PdPt₉Al₆ (space group #6), distant pair by r2SCAN → shortest distance between the two Pd atoms 3.982 Å